Compound  Space group  Method  Remark  Energy of formation [eV/atom]  measured
tetragonal Ni₅TlP  P4/mmm  HSE06  -  -0.21  -
tetragonal AgAl₂Te₄  P-42m  HSE06  -  -0.41  -
rhombohedral BiVO₃  R3c  r2SCAN  -  -1.96  -
cubic Ru₂Si  Fm-3m  RPA@PBEsol  doubtful: it includes the strain energy of another functional's geometry  -0.02  -
AgInSiSe4  I-4  PBEsol  -  -0.40  -
tetragonal Ba₆Bi₃N₂  I4/mmm  HSE06  doubtful: it relaxed to a cell whose proportions differ from the given one's by over 8%  -0.62  -
rhombohedral Ge₇SSe₅Te  R3m  SCAN+rVV10  doubtful: it includes the strain energy of another functional's geometry  -0.17  -
monoclinic La₂Au₂Cu  C2/m  r2SCAN  -  -0.70  -
orthorhombic In₃SiSn₄  Cmmm  r2SCAN  -  0.24  -
Cs2Rb2KCuSb2  R-3m  vdW-DF-cx  doubtful: it includes the strain energy of another functional's geometry  -0.47  -
rhombohedral V₃W₃Sb₂  R32  PBEsol  -  0.01  -
AgInS  Ima2  r2SCAN+D3(BJ)  -  -0.19  -
cubic K₂RuI₆  Fm-3m  PBEsol  -  -0.85  -
tetragonal HfAuSiAs  P4/nmm  r2SCAN  -  -0.43  -
orthorhombic AlNbO₄  P2₁2₁2  SevenNet-l3i5 (machine-learned potential)  -  -2.66  -
monoclinic CoPtPd₂Si₄  Pm  r2SCAN  -  -0.55  -
orthorhombic Ce₄Pt₃GeIn₂  Amm2  PBEsol  -  -0.88  -
tetragonal PbZnSe₂  I-42d  r2SCAN  -  -0.60  -
orthorhombic VC  Cmcm  r2SCAN  doubtful: it includes the strain energy of another functional's geometry  0.00  VC (NaCl type, Fm-3m): formation enthalpy -100.9 kJ/mol
Sc3Sn  Pm-3m  r2SCAN  -  -0.45  -
MnRu3Ga4  P4/mmm  HSE06  doubtful  -0.40  -
TiNb4  Fmmm  MACE-MPA-0 (machine-learned potential)  -  0.02  -
orthorhombic HfZr₂PtAu₂Al₃  Amm2  rSCAN  doubtful: it includes the strain energy of another functional's geometry  -0.88  -
MoSeTe  Pm  revTPSS  doubtful: it includes the strain energy of another functional's geometry  -0.41  -
orthorhombic Ba₂LaAcO₄Cl₂  Amm2  PBEsol  -  -3.01  -
orthorhombic Na₂AuBi  Cmcm  HSE06  doubtful: it includes the strain energy of another functional's geometry  -0.42  -
tetragonal VCu  P4/mmm  RPA@r2SCAN  -  0.16  -
orthorhombic Pb₂Hg₃SeTe₄  Immm  HSE06  doubtful: it includes the strain energy of another functional's geometry  -0.21  -
PdTi7Ge4  P-3m1  MACE-MPA-0 (machine-learned potential)  -  -0.53  -
Ca4SSe3  R-3m  LDA  doubtful: it includes the strain energy of another functional's geometry  -2.15  -
trigonal RbLiTiF₆  P312  vdW-DF-C09  -  -3.49  -
rhombohedral Mn₂Fe₃Co₃  R-3m  PBEsol  doubtful  0.05  -